Within r2SCAN with spin–orbit coupling, orthorhombic RbCuMgSe2 (space group Cmme, no. 67) is found to have a SOC-induced valence-band spin splitting of 0.00 meV, an α (VB spin splitting) of 0.00 eV Å, a spin-splitting energy ΔE (CB) of 0.00 meV and a SOC-induced spin-splitting parameter α (conduction band) of 0.00 eV Å. Within r2SCAN, rhombohedral BaRhZn2 (space group R3m, no. 160) is found to have a CIE 1976 lightness of 81, a CIELAB a* (+ red, − green) of -1, a b* of 1 and a C* (CIELAB color) of 2.